DFT results

ordered Ta0.5Nb0.5Co2 [P-3m1, #164] (P-3m1 order with 62% unlike pairs) was studied in SOGGA (remark: doubtful: it includes the strain energy of another functional's geometry), where its relative energy E_rel (reference: P63mc ordering) equals -3.192 meV/atom.